First-principles data

- ordered NbWS0.5Se3.5 (Pm): r2SCAN+D3(BJ) Nb–neighbour distance averaged over the 6 closest atoms 2.575 Å
- ordered Ta0.5Nb0.5P (Pc): DFT (PBEsol) Nb–neighbour distance averaged over the 6 closest atoms 2.521 Å, Ta–neighbour distance averaged over the 6 closest atoms 2.520 Å
- NbVW2S7Se (Pm): PBE+D3(BJ) Nb–neighbour distance averaged over the 6 closest atoms 2.481 Å, V–neighbour distance averaged over the 6 closest atoms 2.367 Å
- HfTa4NbN6 (Cm): DFT (PBE) Nb–neighbour distance averaged over the 6 closest atoms 2.284 Å, Ta–neighbour distance averaged over the 6 closest atoms 2.221 Å